Simulation summary

| compound | system | method | shortest bond from the adsorbed P to the surface's Al [Å] | shortest bond from the adsorbed P to the surface's As [Å] |
|---|---|---|---|---|
| bare AlAs(110) | reaction P2(g) → P2* (adsorption of a growth species), calculated in a cell of 1.36 square nanometers | r2SCAN+rVV10 | 2.38 | 2.51 |